First-principles data

## Ta3N5 (amorphous), one He atom, at one cell's lowest site, centred 2.53 Å from the nearest atom of the undisturbed glass, closest contact He to N 2.57 Å
PBE0-D3(BJ) on r2SCAN+rVV10 geometries results
remark: not checked against measurements; a learned potential made the glass
E(host + dissolved gas) − E(host) − E(free gas): 0.27 eV

## TiN(111) terminated by a full NH layer at the next N lattice sites, reaction N-H* + TiI4 → N-TiI3* + HI (first ligand exchange), 0.93 nm² cell
rev-vdW-DF2//r2SCAN+rVV10 results
remark: r2SCAN+rVV10 missed its lab check on barriers; a higher saddle may lie on the way; crowded by its periodic images; no saddle was found; the path ends above the lowest product, and the step's own rise may be far lower
effective energy barrier including the desorption step (largest climb from any state to any later state): 1.07 eV

## reaction Co(acac)3* + H* → Co(acac)2* + Hacac* on Co/Si-terminated CoSi(100) precovered with 10.2 H per nm², 1.56 nm² cell, Hacac: acetylacetone (enol), acac: acetylacetonate
r2SCAN+rVV10//rev-vdW-DF2 results
remark: the same calculation in rev-vdW-DF2 missed its lab check on clean surfaces' barriers; the energy of spin polarization is rev-vdW-DF2's; the barrier may be too low, as DFT didn't follow the whole path; DFT didn't follow the whole path; the slab's lower magnetic state isn't used
activation energy relative to the separately adsorbed reactants: 0.89 eV

## Al7BN8 [Cm, #8], N-site Br (BrN), an ordered alloy, on the 2a site with 1 B + 3 Al neighbours at a mean 1.83 Å, in the growth that favours it most, with chemical potentials relative to the elements of -1.5 eV for Br and -2.75 eV for N
r2SCAN with HSE06 band edges results
remark: a lower state may be missing; the host itself is unstable; the chemical potentials are unsure; not converged with the cell's size; not checked against measurements
formation energy at the VBM for charge state +2: -1.75 eV
defect formation energy at mid-gap: 3.33 eV

## ordered Hf0.5Zr0.5O2 [Pc, #7], Ta–La complex (TaHf–LaZr), polar orthorhombic phase, Hf and Zr in alternate (001) planes, charge -1, spin 1/2, about C1 symmetry, nucleus: Zr with 7 O at 2.04 to 2.26 Å, 3.45 Å from the atom with the most spin
r2SCAN on HSE06 geometries results
net unpaired spin inside the atomic Voronoi polyhedron: 0.015 electrons

## alpha-quartz SiO2, Li–Ga complex (Li_i–Ga_Si), charge +1, spin 1/2, about C1 symmetry
DD-PBE0 on HSE06 geometries results
remark: HSE06, which gave the structure, may spread the hole too far
total gallium spin population: -0.01 electrons
total lithium spin population: 0.00 electrons
total oxygen spin population: 1.02 electrons
total silicon spin population: -0.01 electrons

## reaction Al(CH3)2Cl* → Al(CH3)Cl* + CH3* on Al-terminated γ-TiAl(110) precovered with 7.3 Br per nm², 1.37 nm² cell
r2SCAN+rVV10//rev-vdW-DF2 results
remark: the same calculation in rev-vdW-DF2 missed its lab check on clean surfaces' barriers; the layer has a lower arrangement that the search missed; the barrier may be too high, as the path starts above the reactants' lowest state; the surface itself rearranges; may include a further rebuilding of the surface; any barrier to entering the layer is left out; the slab's lower magnetic state isn't used
apparent activation energy relative to the gas-phase reactant: -0.49 eV

## gaseous La(OAc)3, name: tris(acetato)lanthanum
binary-encounter-Bethe (BEB) theory on G0W0 levels//ωB97X-D3(BJ) results
remark: not checked against measurements
total electron ionization (EI) cross-section maximum: 28.3 Å²
electron energy at the ionization cross section maximum: 86 eV

## α-Al2O3 [R-3c], Ge on Al's site next to Zn on Al's site, charge +1, spin 1/2, about C1 symmetry, nucleus: O with 4 Al at 1.86 to 1.98 Å, 4.62 Å from the atom with the most spin
HSE06 results
principal component of A(¹⁷O) with the smallest absolute value: 1.53 MHz
¹⁷O principal hyperfine coupling constant (middle by magnitude): 1.55 MHz
largest-magnitude principal value of the ¹⁷O hyperfine tensor: -13.3 MHz
core contribution to the ¹⁷O Fermi contact term: 4.06 MHz

## molybdenum (110) with 0.5 monolayer of adsorbed oxygen in threefold hollow sites, forming a (2×1) superstructure, one impact of a neutral 25 eV Ar atom, incident along the normal, aimed at a point 0.1 Å from the highest atom, which is O, on a line that passes 0.10 Å from O 1.1 Å above the top and 1.65 Å from Mo at the top, slab at 0 K
r2SCAN molecular dynamics results
remark: not checked against measurements; one trajectory, not a mean
number of bonds of the slab remaining broken among retained atoms, after relaxation: 3
number of bonds created between the surviving slab atoms after relaxation: 3

## hydroxylated anatase TiO2(001), with 4.7 terminal OH per nm², C atom (in C6H18N3O3Ti; bonded to 2 H, N and O) of the adsorbed product of the step O-Ti(NMe2)3* + O3 → O-Ti(NMe2)2(NMeCH2-OOOH)* (earlier: Ti(NMe2)4 binds at O-H and loses NMe2 as HNMe2), coverage 0.78 per nm²
r2SCAN on r2SCAN+rVV10 geometries results
remark: the real surface's full reconstruction is left out; the product may have lower forms
ground-state Bader charge of C: 0.81 e
atoms-in-molecules (AIM) charge on C with the core vacancy present and its charge counted: -0.29 e
adsorbate Bader electron gain in the core-hole state (overstates charge transfer): 0.12

## individual C atom on the (110) surface of Nb
r2SCAN+rVV10 results
nearest-neighbor Nb distance at the saddle point of the minimum-barrier hop: 1.97 Å
zTS − z_top(clean) for the lowest-barrier hop: 1.14 Å
net Bader charge at the saddle point of the lowest-energy hopping path: -1.36 e
unsigned Hirshfeld spin moment of the adatom in the transition state for the easiest hop: 0.00 Bohr magnetons

## wurtzite GaN [P63mc, #186], Ga-site Sr (SrGa), charge -1
r2SCAN results
remark: such values missed their lab check, which had only other elements
initial-state Ga 2p core-level shift (CLS) in binding energy vs. pristine bulk, mean over 3 atoms 3.2 Å from the defect centre: -0.48 eV
initial-state Ga 2p core-level shift (CLS) in binding energy vs. pristine bulk, mean over 7 atoms 3.3 Å from the defect centre: -0.46 eV

## HfS2 [P-3m1, #164], 1T polytype, in tension along [10-10], other stresses relaxed
r2SCAN+rVV10 results
transverse strain along [-12-10] at 1% tensile strain: -0.2 %
transverse strain along [-12-10] at 2.5% tensile strain: -0.4 %
transverse strain along [-12-10] at 5% tensile strain: -0.8 %
transverse strain along [-12-10] at 7.5% tensile strain: -1.0 %
transverse strain along [-12-10] at 10% tensile strain: -1.3 %
transverse strain along [-12-10] at 12.5% tensile strain: -1.4 %

## polar orthorhombic HfO2 (space group Pca2_1) with 12.5% of the cations replaced by Sc and 6.25% by Mo, stress-free, one quasi-random Hf26Sc4Mo2O64 cell, lowest unconstrained path found for polarization reversal in 32 formula units
HSE06 on r2SCAN+rVV10 geometries results
remark: not checked against measurements; the saddle is unconfirmed
polarization switching barrier: 26.1 meV per formula unit

## unsupported (100) thin film of β-phase (C2/m) Ga2O3 with a thickness of 6 cation layers, indexed on a 12.2 × 3.0 × 5.8 Å cell, 2×1 cell, bare, doped with 2 N for O and 1 O vacancy per 35 Å² cell, dopants in the second cation layer
r2SCAN+rVV10 results
remark: not checked against measurements
average number of cation neighbors of N: 4
average nearest-neighbor bond length of N: 1.920 Å
average Bader charge on the nitrogen atoms: -1.58 e
min. V_O–N spacing: 4.06 Å
shortest N–N distance: 3.07 Å
shortest distance from O vacancy to N: 2.28 Å

## F–Si(100)(2×1) with one Si–F bond per dimer atom, C atom (in C2H4; bonded to 2 H and C, and to Si of the surface; one of 2 alike) of reacted C2H4 (inserted into a surface Si-Si bond), coverage 0.85 per nm²
r2SCAN ΔSCF on r2SCAN+rVV10 geometries results
remark: other products may be lower
C 1s core-level binding energy (CLBE, from the surface's pre-adsorption vacuum level, aligned to one measured peak): 290.42 eV

## amorphous ternary oxide containing indium and zinc in a mole ratio of 1 to 5, O atom (bonded to 1 In and 3 Zn; 3.89 Å from the defect) at interstitial H (charge +1; as a hydroxyl; nearest metals Zn at 2.2 Å, Zn at 2.3 Å, Zn at 2.4 Å, Zn at 2.5 Å and Zn at 2.6 Å)
HSE06 on r2SCAN geometries results
remark: such values missed their lab check; a learned potential made the glass
C_Q (e²qQ/h) of ¹⁷O: 2.44 MHz

## V_N near the Al2O3/Al0.25Ga0.75N(0001) interface, 6.1 Å into the Al0.25Ga0.75N from interface 2, the N face, (000-1), of Al0.25Ga0.75N against Al2O3, at a site bonded to 1 Al + 3 Ga
TASK results
remark: one site in one model; the same calculation in HSE06 missed its lab check
U_eff (q = +2): -0.31 eV
U_eff (q = +1): 2.88 eV
U_eff (q = 0): 0.23 eV

## interstitial Cl in amorphous In-Ga-Zn oxide (In:Ga:Zn = 2:1:1), at a site where it rests at charge -1 as a chloride ion, with Cl bonded to Zn at 2.42 Å, In at 2.55 Å, Zn at 2.69 Å, Fermi level at the conduction band minimum, against ½Cl2
HSE06 results
remark: a learned potential made the glass; not checked against measurements; one site in one model
E^f (q = -1): -0.93 eV

## monoclinic HfO2(001) after amination, with bridge-bonded NH2 at 3.8 nm⁻² and bridge-bonded OH at 3.8 nm⁻², Sn atom (in C8H25N4Sn; bonded to 4 N, and to N of the surface) of reacted Sn(NMe2)4 (turned into C8H25N4Sn (with H from the slab, on Hf and N)), coverage 0.95 per nm²
r2SCAN+rVV10 results
remark: the surface is metastable, as it has a lower form; other products may be lower
shortest Sn–N bond length: 2.08 Å
maximum Sn–N bond length: 2.28 Å
adsorbate–substrate bond distance d(Sn–N): 2.22 Å
z coordinate relative to the highest non-hydrogen atom of the slab without adsorbate: 2.0 Å

## amorphous ternary oxide containing indium and zinc in a mole ratio of 2 to 1, Zn atom (neighbours O at 1.93, 2.04 and 2.11 Å; H at 1.70 Å; nearest metal Zn at 2.73 Å; 1.7 Å from the defect) at an O vacancy holding one H (charge +1; as H on metal; the missing O was bonded to 1 In and 2 Zn; nearest metals Zn at 1.9 Å, In at 1.9 Å, Zn at 2.4 Å, In at 3.4 Å and In at 3.5 Å)
LAK ΔSCF on r2SCAN geometries results
remark: not checked against measurements; a learned potential made the glass; without the cell's charged background, about 0.2 eV higher per unit of positive charge
Zn 2p chemical shift in binding energy, referenced to the average of all Zn sites in the defect-free film: 0.87 eV

## P substituting for the Si of a Si dangling bond back-bonded to two N and one O, near the Si2N2O/Si(001) interface, 3.4 Å into the amorphous Si2N2O from interface 2
HSE06 results
remark: one site in one model; not checked against measurements
passivation reaction energy (negative if exothermic) exchanging atoms with black P and Si (Fermi level at mid-gap of Si): 1.83 eV

## amorphous phase of In-Ga-Zn-O with 5:1:6 cation stoichiometry, O atom (bonded to 2 In and 1 Zn; 3.18 Å from the defect) at interstitial H (charge -1; as H on metal; nearest metals Zn at 1.6 Å, Zn at 1.7 Å, In at 3.1 Å, In at 3.4 Å and Zn at 3.4 Å)
LAK on r2SCAN geometries results
remark: such values missed their lab check; a learned potential made the glass; usually not the lowest form at this charge; includes a lasting rearrangement of the glass
C_Q (e²qQ/h) of ¹⁷O: 4.00 MHz

## coherent epitaxial film of Al0.25Ga0.75N on the (0001) surface of GaN, Ga atom (bonded to 3 N at 1.95 to 2.00 Å; 1.9 Å from the defect's centre; 6.3 Å into the GaN from the interface at the Ga face (0001) of GaN) at an N vacancy (charge 0; spin moment 1 μB; 6.2 Å into the GaN from the interface at the N face (000-1) of GaN) in a stack
PBEsol ΔSCF on HSE06 geometries results
remark: atoms' shifts narrowly missed their lab check; one small model of the interface; the alloy is an ordered stand-in; the mean of any spin-split line
Ga 2p BE shift (reference: mean line position inside defect-free GaN): -0.23 eV

## vapor-phase conversion of HfCl4 to Hf(CH3N(CH3)NH)Cl3 by protonolysis with (CH3)2NNH2 (byproduct HCl)
PW6B95-D3(BJ)//ωB97X-D3(BJ) results
remark: the same calculation in ωB97M-V missed its lab check on transition metals' reaction enthalpies
298 K reaction enthalpy: 12.1 kJ/mol

## single Br atom, free-standing graphene, 21.8° tilt grain boundary of 5- and 7-rings
r2SCAN+rVV10 results
remark: r2SCAN+rVV10 missed the one such barrier measured; bonds of the sheet break open; a lower site may be missing; the atom probably desorbs more easily than it passes
permeation barrier across the sheet relative to the landing site: 10.72 eV

## clean MgO(100) surface, F atom (bonded to Mg of the surface; one of 2 alike) of reacted NF3 (split into FN (on Mg and O) and 2 × F (on Mg)), coverage 0.71 per nm²
r2SCAN ΔSCF on r2SCAN+rVV10 geometries results
remark: not checked against measurements; other products may be lower; less sure, as electrons probably drifted into a level that the hole pulls down
F 1s binding energy shift relative to F bonded to N in gas-phase NF3: -7.93 eV
final-state contribution to the F 1s core-level shift relative to F bonded to N in gas-phase NF3: -2.22 eV

## amorphous ternary oxide containing gallium and zinc in a mole ratio of 1 to 2, Zn atom (bonded to 4 O; 2.97 Å from the defect) at interstitial H (charge -1; as a hydroxyl; nearest metals Ga at 2.3 Å, Ga at 2.5 Å, Ga at 2.5 Å, Zn at 3.0 Å and Zn at 3.5 Å)
r2SCAN results
remark: not checked against measurements; a learned potential made the glass; metals trap two of the electrons, and in HSE06 such forms are almost never as stable as charge +1; without the cell's charged background, about 0.2 eV higher per unit of positive charge; with the core hole its sign may differ
Zn 1s binding energy shift in the initial-state approximation, relative to the Zn mean in the pristine film: -0.32 eV
initial-state Zn 1s core-level shift (CLS) from the same atom's binding energy in the pristine structure: 0.28 eV

## amorphous InGaZnO4 with a surface OH density of 6.9 nm⁻², band of the O-H stretch of OH bonded to two Zn (one mode per cell) at the reacting site before the step O-H* + TiCl4 → O-TiCl3* + HCl, 1.2 nm² cell
r2SCAN+rVV10 results
remark: one small patch, and a learned potential made the glass
mean length of the bonds involved in the stretch: 0.965 Å
longitudinal interatomic force constant (Cartesian IFC) of the bond: 48.8 eV/Å²

## rutile SnO2, vacancy–Zn complex (VO–ZnSn), in its lowest form at each charge
HSEsol results
remark: the supercell may bias an open shell's anisotropy; not checked against measurements
strain derivative of the defect formation energy, dE_f/dε, for biaxial tension in the (001) plane, q = +1, EF at the VBM: -26 meV/%
strain derivative of the defect formation energy for uniaxial stress along [100] (tensile strain positive), charge state +1, EF at the VBM, minimum over defect orientations: -8 meV/%
maximum strain derivative of the defect formation energy over orientations, uniaxial tension along [100], charge state +1, Fermi level at the VBM: -2 meV/%

## a bilayer of GaSe-type GaInSe2 (Se-In-Ga-Se from the bottom) on GaSe-type GaInSe2 (Se-Ga-In-Se from the bottom) sliding from AbbA BccB to AbbA CaaC stacking, sites lettered from the bottom, anions in capitals
HSE06-D3(BJ) on r2SCAN+rVV10 geometries results
remark: not checked against measurements
electrostatic potential step change (top − bottom, in vacuum): 10.8 mV
magnitude of ΔP_2D/2 on switching (out-of-plane dipole per unit area): 0.048 pC/m